DFT results

Calculations on a neutral vacancy on the niobium sublattice (site 4 of 6) in TaNb6C3N4 (space group Cm) (42-atom cell) with r2SCAN+SOC yield an electronic density of states near the Fermi level (within about 0.4 eV) of 0.376 states/eV per atom.
With DFT-HSE06, we obtain for a neutral interstitial carbon atom in Fe3Pt4PdNi4 (space group Pm) (24-atom cell) an electronic density of states near the Fermi level (within about 0.4 eV) of 0.286 states/eV per atom, a DOS spin polarization near E_F of -32.41 %, a total magnetic moment per cell of 30.36 μB and a largest atomic spin magnetic moment of 3.673 μB.